Calculated properties

formula, system, method, remark, uncorrected reaction energy for adding oxygen to the stoichiometric interface from O2 at 0 K [eV per O added]
a shorted capacitor of polar (Pca21) HfO2 (111) between Ru(0001) electrodes, "6 cation planes thick, hcp Ru strained to fit the film, abrupt single-domain model, polarization counted from cubic fluorite, with 1/2 O added for each outermost cation at its top interface, polarized away from the top interface", LDA on r2SCAN+rVV10 geometries, not checked against measurements; includes any change in the interface's reconstruction, -2.79
short-circuited TiN(111)/ZrO2(001)/TiN(111) capacitor with a polar Pca2_1 film and Ti-terminated electrodes, "8 cation planes thick, rock-salt TiN strained to fit the film, abrupt single-domain model, polarization counted from cubic fluorite, with 1 O added for each outermost cation at its top interface, polarized toward the top interface", PBEsol on r2SCAN+rVV10 geometries, not checked against measurements; includes any change in the interface's reconstruction, -5.13